zirconium(IV) silicate (I4₁/amd, #141), Al interstitial by r2SCAN (remark: this charge state isn't settled) => nearest-neighbour Al–O distance, charge state -1 1.71 Å, nearest-neighbour Al–O distance, charge state -3 1.81 Å